Calculated properties

Within transition-state theory on HSE06-D3(BJ)//r2SCAN+rVV10 with a CCSD(T) cluster correction, the reaction O-Si(NMe2)3* + NH3 → O-Si(NH2)(NMe2)2* + HNMe2 (co-reactant's ligand exchange; following O-H* + Si(NMe2)4 → O-Si(NMe2)3* + HNMe2; the grafted Si is bonded to one O of the surface) on low-cristobalite SiO2(101) carrying 4.9 single (Q³) SiOH groups per 100 Å² (cell area 1.63 nm²) (remark: r2SCAN+rVV10 missed its lab check on barriers; a higher saddle may lie on the way) is found to have a decadic logarithm of the rate of passage over the barrier (s⁻¹ per empty site) starting from gas at 1 Torr and 100 °C of -13.6, a decadic logarithm of the rate of passage over the barrier (s⁻¹ per empty site) starting from gas at 1 Torr and 200 °C of -10.6, a decadic logarithm of the rate of passage over the barrier (s⁻¹ per empty site) starting from gas at 1 Torr and 300 °C of -8.7, a decadic logarithm of the rate of passage over the barrier (s⁻¹ per empty site) starting from gas at 1 Torr and 400 °C of -7.3, a log10 of the rate constant (s⁻¹) for reaction from the adsorbed state at 100 °C of -10.8 and a log10 of the rate constant (s⁻¹) for reaction from the adsorbed state at 200 °C of -6.4. Within r2SCAN+rVV10//rev-vdW-DF2, Al(iPr-amd)(C2H5)2 adsorbed on Al/Cu-terminated θ-CuAl2(101) (iPr-amd: N,N'-diisopropylacetamidinate) (remark: the same calculation in rev-vdW-DF2 missed its lab check on binding energies) is found to have a free energy of adsorption with harmonic vibrational contributions at 200 °C and 10 Pa of 0.47 eV, a free energy of adsorption with harmonic vibrational contributions at 300 °C and 10 Pa of 0.81 eV and a free energy of adsorption with harmonic vibrational contributions at 400 °C and 10 Pa of 1.14 eV. gaseous GeCl3(NCO) (name: trichloro(isocyanato)germane) was studied in CCSD(T)//ωB97X-D3(BJ) (remark: not checked against measurements), where its VIE equals 11.65 eV, its first adiabatic ionization energy equals 11.10 eV, its EA (vertical) equals 0.40 eV, its EA_adiab equals 1.78 eV and its VDE (anion) equals 3.61 eV. A C atom (bonded to H, 2 C and Co; one of 5 alike) of intact adsorbed CoCp(CO)2 on clean (10-10)-oriented AlN surface (coverage = 1.08/nm2) was studied in r2SCAN ΔSCF on r2SCAN+rVV10 geometries (remark: not checked against measurements), where its core-level C 1s binding-energy shift (relative to C bonded to H, 2 C and Co in gaseous CoCp(CO)2) equals -0.78 eV, its initial-state part of the C 1s shift (relative to C bonded to H, 2 C and Co in gaseous CoCp(CO)2) equals 0.45 eV and its final-state (screening) part of the C 1s shift (relative to C bonded to H, 2 C and Co in gaseous CoCp(CO)2) equals -1.23 eV.